Simulation summary

PBEsol predicts that Cd₂Zn₃Te₅ in R3m, #160 (remark: without LO-TO splitting) has a top optical phonon of 192 cm⁻¹.

PBEsol gives CdZn₅S₄Se₂ in P3m1, #156 (remark: without LO-TO splitting) a top optical phonon of 332 cm⁻¹.